First-principles data

TASK predicts that oxygen vacancy near the a-ZrO2/a-Al2O3 interface (at a depth of 1.9 Å in amorphous Al2O3 from interface 1, 3-fold coordinated by Al) (remark: one site in one model; shallow levels aren't counted; includes a wider rearrangement of the stack; a lower structure may be missing) has a stable defect charge at EF − EV = 0, with EV that of a-ZrO2 of 2 e and a q(EF = E_CBM), a-ZrO2 of 0.00 e.

HISS gives oxygen vacancy near the a-ZrO2/a-SiO2 interface (at a depth of 3.0 Å in amorphous ZrO2 from interface 2, 4-fold coordinated by Zr) (remark: one site in one model; shallow levels aren't counted; a lower structure may be missing) a stable defect charge at EF − EV = 0, with EV that of a-ZrO2 of 2 e and a q(EF = E_CBM), a-ZrO2 of 0.00 e.